Calculated properties

tetragonal Zn₂GeS₄ (I4̄2m, #121), electrons
functional: r2SCAN with spin–orbit coupling
largest ratio of power factor to scattering time at 300 K: 11 ×10¹⁰ W/(m K² s)
largest ratio of power factor to scattering time at 600 K: 29 ×10¹⁰ W/(m K² s)
largest ratio of power factor to scattering time at 900 K: 41 ×10¹⁰ W/(m K² s)

monoclinic BaTiGeO₅ (C2/c, #15), electrons
functional: r2SCAN with spin–orbit coupling
largest ratio of power factor to scattering time at 300 K: 11 ×10¹⁰ W/(m K² s)
largest ratio of power factor to scattering time at 600 K: 22 ×10¹⁰ W/(m K² s)
largest ratio of power factor to scattering time at 900 K: 31 ×10¹⁰ W/(m K² s)

tetragonal AgCuIn₂S₄ (I4̄2m, #121), holes
functional: r2SCAN with spin–orbit coupling
remark: The undoped crystal's own electrons and holes change the coefficient by 10 μV/K or more up to 10¹⁹ per cm³ at 600 K and up to 10²⁰ at 900 K, and the second set's often at heavier doping and lower temperature too. Those values, of which some even have their sign reversed, hang on the gap, and on giving electrons and holes the same relaxation time. r2SCAN usually makes a gap too narrow. HSE06 gives these bands a gap of 1.09 eV
maximum power factor per unit relaxation time (PF/τ) for Seebeck magnitudes ≥ 100 μV/K at 300 K: 12 ×10¹⁰ W/(m K² s)

orthorhombic Ag₂SnTe₂Se (Cmc2₁, #36), electrons
functional: r2SCAN with spin–orbit coupling
remark: The undoped crystal's own electrons and holes change the coefficient by 10 μV/K or more up to 10¹⁸ per cm³ at 300 K, up to 10¹⁹ at 600 K and up to 10¹⁹ at 900 K, and the second set's often at heavier doping and lower temperature too. Those values hang on the gap, and on giving electrons and holes the same relaxation time. r2SCAN usually makes a gap too narrow. HSE06 gives these bands a gap of 0.37 eV
maximum power factor per unit relaxation time (PF/τ) for Seebeck magnitudes ≥ 100 μV/K at 300 K: 0.86 ×10¹⁰ W/(m K² s)
maximum power factor per unit relaxation time (PF/τ) for Seebeck magnitudes ≥ 100 μV/K at 600 K: 12 ×10¹⁰ W/(m K² s)